r2SCAN gives Sn$_6$Mn$_6$Hf (P6/mmm, #191) a modulus of rigidity of 52 GPa and an elastic modulus of 123 GPa. PBEsol gives W$_{16}$PbBa$_7$O$_{48}$ (C2/m, #12) a total magnetic moment per atom of 0.00 μ_B/atom. r2SCAN, against HSE06's band edges predicts that a substitutional Ir impurity at the B site (Ir$_{\mathrm{B}}$) in c-BP has a donor depth below E$_c$ of 1.11 eV, an acceptor transition level relative to the valence band maximum of 1.92 eV and a depth of the deepest CTL from the closest band edge of 0.85 eV. r2SCAN+rVV10 predicts that Ti3Sn (Pm-3m) has a modulus of rigidity of 50 GPa and an elastic modulus of 130 GPa. HSE06 predicts that Ga$_{20}$BiLa$_{11}$O$_{48}$ (F222, #22) has a theoretical direct gap E$_g$^dir of 4.34 eV, a theoretical E$_g$^SOC of 4.21 eV, a ρ$_{calc}$ of 6.41 g/cm3 and an energy above the lowest-energy combination of other phases of 3 meV atom⁻¹. r2SCAN gives the (2 1 0) face of Sc$_2$MgO$_4$ (Fd$\bar{3}$m, #227) an E$_{surf}$ of 1.65 J m-2. PBEsol predicts that the (221) surface of TaZn3 (Pm-3m) has an E$_{surf}$ of 2.37 J m-2. G₀W₀@r2SCAN (with r2SCAN's spin-orbit coupling added) predicts that CsBiSiS4 (P21/c) has a minimum vertical band gap from one-shot GW with spin-orbit coupling of 3.26 eV and a theoretical energy of the minimum direct gap above E$_g$ in G₀W₀ with SO coupling of 0.06 eV. r2SCAN gives NaSbSe$_2$ (I4$_1$/amd, #141) (without spin polarization) a ρ$_{calc}$ of 5.02 g/cm3, a cohesive energy of 2.88 eV/atom and a total DOS at the Fermi energy of 0.027 per eV per atom. Experimentally, NaSbSe2 (β, NaCl type, high-temperature modification, Fm-3m) has a density of 4.68 g/cm³ (directly measured, not X-ray density). r2SCAN gives Sr$_2$KSi$_4$O$_{10}$F (P2$_1$/c, #14) a total magnetic moment per atom of 0.00 μ_B/atom. r2SCAN+rVV10 predicts that Ag$_5$LaBa$_2$Se$_6$ (C2/m, #12) has a total magnetic moment per atom of 0.00 μ_B/atom. r2SCAN gives MgSnF6 (R-3) a modulus of rigidity of 31 GPa and an elastic modulus of 63 GPa.